Calculated properties

With r2SCAN ΔSCF on r2SCAN+rVV10 geometries, we obtain for an N atom (in C8H20N3W; bonded to 2 H and W) of the adsorbed product of the step N-W(NtBu)2(NMe2)* + NH3 → N-W(NtBu)2(NH2)* + HNMe2 (earlier: W(NtBu)2(NMe2)2 binds at N-H and loses NMe2 as HNMe2) on β-Si$_3$N$_4$(0001) slab terminated by 6.0 NH$_2$ and 6.0 NH per square nanometer of surface (coverage 0.67 per nm²) (remark: its lab check passed, but had no case like this; the product may have lower forms) a core-level N 1s binding energy (from the vacuum level of the adsorbate-free surface, calibrated to one measured line) of 402.58 eV, a core-level N 1s binding-energy shift (relative to the substrate's own line) of 2.16 eV, an initial-state part of the N 1s shift (relative to the substrate's own line) of 1.59 eV and a final-state (screening) part of the N 1s shift (relative to the substrate's own line) of 0.57 eV.
With r2SCAN ΔSCF on r2SCAN+rVV10 geometries, we obtain for an N atom (bonded to H, C and Si; one of 2 alike) of intact adsorbed SiH2(NHtBu)2 on fluorinated monoclinic HfO$_2$($\bar{1}$11) surface (18.3 F/nm²) (coverage 0.76 per nm²) (remark: its lab check passed, but had no case like this; the surface is metastable, as it has a lower form; a bond of the surface opens) a core-level N 1s binding energy (from the vacuum level of the adsorbate-free surface, calibrated to one measured line) of 403.65 eV.